DFT results

Within HSE06 hybrid DFT, Pd on Ga's site in wurtzite GaN [P63mc] (charge -1, spin 1, about Cs symmetry, nucleus: N with 3 Ga at 1.91 Å and 1 Pd at 2.14 Å, 2.14 Å from the atom with the most spin) is found to have a p contribution to the site's PAW-sphere spin magnetisation of 0.134 electrons.

Mg on Si's site next to S on O's site in α-quartz SiO2 [P3221] (charge +1, spin 1/2, about C1 symmetry, nucleus: O with 1 Si at 1.57 Å and 1 Mg at 1.84 Å, 3.06 Å from the atom with the most spin) was studied in HSE06 hybrid DFT (remark: this charge is never the stable one), where its p contribution to the site's PAW-sphere spin magnetisation equals 0.006 electrons.

Within HSE06 hybrid DFT, the gallium-carbon pair (GaAl–CO) in sapphire (aluminum(III) oxide) (charge 0, spin 1, about C1 symmetry, nucleus: O with 4 Al at 1.85 to 2.05 Å, 2.59 Å from the atom with the most spin) is found to have a p contribution to the site's PAW-sphere spin magnetisation of 0.041 electrons.

Within HSE06 hybrid DFT, a tungsten-on-hafnium substitution (WHf) in hafnium zirconate [Pc] (polar orthorhombic phase, Hf and Zr in alternate (001) planes, charge 0, spin 1, about C1 symmetry, nucleus: O with 1 W at 2.04 Å, 1 Hf at 2.13 Å and 1 Zr at 2.16 Å, 2.04 Å from the atom with the most spin) is found to have a p contribution to the site's PAW-sphere spin magnetisation of 0.018 electrons.

Within HSE06 hybrid DFT, Mg on Al's site next to Mg on Al's site in wurtzite AlN [P63mc] (charge +1, spin 3/2, about C1 symmetry, nucleus: N with 2 Al at 1.87 to 1.88 Å and 2 Mg at 2.05 to 2.09 Å, with the most spin) is found to have a p contribution to the site's PAW-sphere spin magnetisation of 0.451 electrons.

Within HSE06 hybrid DFT, the vacancy-titanium pair (VO–TiZr) in monoclinic zirconium(IV) oxide (charge -1, spin 1/2, on the O site with 3 Zr at a mean 2.09 Å, about C1 symmetry, nucleus: O with 2 Zr at 2.03 to 2.05 Å and 1 Ti at 2.06 Å, 2.06 Å from the atom with the most spin) is found to have a p contribution to the site's PAW-sphere spin magnetisation of -0.005 electrons.

The vacancy-tungsten pair (VO–WHf) in baddeleyite-type hafnium(IV) oxide (charge -1, spin 3/2, on the O site with 3 Hf at a mean 2.08 Å, about C1 symmetry, nucleus: O with 1 W at 2.02 Å and 2 Hf at 2.02 to 2.09 Å, 2.02 Å from the atom with the most spin) was studied in HSE06 hybrid DFT, where its p contribution to the site's PAW-sphere spin magnetisation equals 0.025 electrons.

Within HSE06 hybrid DFT, the vacancy-silicon pair (VO–SiGe) in argutite (germanium(IV) oxide) (charge +1, spin 1/2, about C2v symmetry, nucleus: O with 3 Ge at 1.88 to 1.90 Å, 1.88 Å from the atom with the most spin, mean of 2 alike) (remark: this charge is never the stable one) is found to have a p contribution to the site's PAW-sphere spin magnetisation of 0.018 electrons.

Within HSE06 hybrid DFT, La on Hf's site in HfSiO4 [I41/amd] (charge +1, spin 1, about C1 symmetry, nucleus: O with 1 Si at 1.65 Å and 1 Hf at 2.09 Å, with the most spin, mean of 2 alike) (remark: the defect's images may have set the spin's place) is found to have a p contribution to the site's PAW-sphere spin magnetisation of 0.480 electrons.

S on O's site next to a vacancy of O in wurtzite ZnO [P63mc] (charge +1, spin 1/2, about Cs symmetry, nucleus: O with 4 Zn at 1.93 to 2.00 Å, 3.71 Å from the atom with the most spin, mean of 2 alike) was studied in HSE06 hybrid DFT (remark: this charge is never the stable one), where its p contribution to the site's PAW-sphere spin magnetisation equals 0.017 electrons.

Within HSE06 hybrid DFT, the vacancy-germanium pair (VY–GeY) in bixbyite yttrium sesquioxide (charge -1, spin 1/2, on the Y site with 6 O at a mean 2.28 Å and the Y site with 6 O at a mean 2.28 Å, about C1 symmetry, nucleus: O with 1 Ge at 1.81 Å and 3 Y at 2.49 to 2.67 Å, 2.68 Å from the atom with the most spin) (remark: this charge is never the stable one) is found to have a p contribution to the site's PAW-sphere spin magnetisation of 0.052 electrons.

Within HSE06 hybrid DFT, the hydrogen-silicon pair (H_i–Si_B) in hexagonal boron nitride (at the measured lattice, charge +1, spin 1/2, about Cs symmetry, nucleus: N with 2 B at 1.43 to 1.44 Å and 1 Si at 1.69 Å, 1.69 Å from the atom with the most spin, mean of 2 alike) (remark: this charge is never the stable one) is found to have a p contribution to the site's PAW-sphere spin magnetisation of 0.036 electrons.

Within HSE06 hybrid DFT, Co on La's site in hexagonal La2O3 [P-3m1] (charge +1, spin 5/2, about C3v symmetry, nucleus: O with 1 Co at 1.84 Å and 3 La at 2.40 Å, 1.84 Å from the atom with the most spin) is found to have a p contribution to the site's PAW-sphere spin magnetisation of 0.294 electrons.